We ran evGW0@r²SCAN on Li<sub>2</sub>YAlO<sub>4</sub> in #121 and found that its calculated E<sub>g</sub> (direct) is 7.794 eV. We ran r²SCAN+SOC on Ta<sub>2</sub>WSi<sub>2</sub> in #127 and found that its mean atomic volume is 15.1 A^3/atom.